Within AK13, Ca2ScNbO6 (Fm-3m) is found to have an average ε_∞ of 4.452, a long-wavelength refractive index n_∞ averaged over polarisation directions of 2.110 and a birefringence Δn (n_e − n_o) of 0.000. CsK2Ag3Sb2 (R-3m) (in the unit cell of RbK2Ag3Sb2) was studied in r2SCAN+D3(BJ)-ATM, where its average ε_∞ equals 7.694 and its long-wavelength refractive index n_∞ averaged over polarisation directions equals 2.774.